| Formula | Space group | System | Method | Remark | Result |
|---|---|---|---|---|---|
| rhombohedral In1 Sb1 Se3 | R3m | - | PBE+D4 | - | volume 25.9 Å³ per atom |
| cubic manganese germanide Mn3Ge | Pm-3m | (111) slab, 8.3 Å thick layer | DFT (PBEsol) | doubtful | density of states within about 0.2 eV of the Fermi level 1.276 states/eV per atom; spin polarisation near the Fermi level 9.99 % |
| rhombohedral Cu-Al compound CuAl | R-3m | - | WC | - | density of states within about 0.2 eV of the Fermi level 0.308 states/eV per atom; mean Fermi velocity 9.481 10⁵ m/s |
| trigonal Ga4 S3 Se1 | P3m1 | Ge_Ga (site 2 of 4), 1/16 substitution | DFT (LDA) | doubtful: the moment doesn't fit the electron count, so bands are partly filled on this k-mesh | net spin moment of the cell 0.555 μB; largest spin moment on one atom 0.097 μB |
| trigonal Se1 Te1 Zn2 | P3m1 | (11-20) slab, 6.2 Å thick layer | DFT (PBE) | doubtful: it includes the strain energy of another functional's geometry | surface energy 0.21 J/m² |
| hexagonal tungsten molybdenum nitride WMo3N4 | P-6m2 | V_Mo^{0} (site 2 of 2), supercell size: 32 atoms, reference: pure elements | PET-OMAD-S (machine-learned potential) | - | defect formation energy -0.11 eV |
| ZnGeBr6 | R3 | - | PET-MAD-S 1.6+D3(BJ) (machine-learned potential) | - | volume 27.4 Å³ per atom |
| trigonal S1 Se1 Sn1 | P-3m1 | two-dimensional crystal, 4 monolayers | DFT (LDA) | - | electron affinity 5.23 eV |
| orthorhombic I2 S1 Sb2 Se1 | Pmn21 | - | DFT (PBEsol) | - | density 5.138 g/cm³; mean distance to the nearest neighbour 2.762 Å; lattice constant a 4.075 Å; lattice constant b 10.20 Å; lattice constant c 9.459 Å; mean distance from S to its 3 nearest neighbours 2.628 Å |
| orthorhombic yttrium lead vanadium oxide YPb2VO6 | Amm2 | (010) slab, 12.4 Å thick layer | vdW-DF | - | ionization potential 6.11 eV |
| tetragonal C2 Ge5 Si1 | P-42m | - | PET-OMat-S (machine-learned potential) | - | energy of formation 0.49 eV per atom |
| orthorhombic CaTiO3 | Pnma | (100) surface, 5.4 Å film | rigid-ion Morse (force field) | - | surface energy 1.53 J/m² |